Calculated properties

PbSnO2 [Pmma] was studied in r2SCAN+rVV10, where its net magnetic moment μ equals 0.0 μB per atom.
Within r2SCAN+rVV10, B2 Ga3 Mo2 [Cmmm, no. 65] is found to have a net magnetic moment μ of 0.0 μB per atom.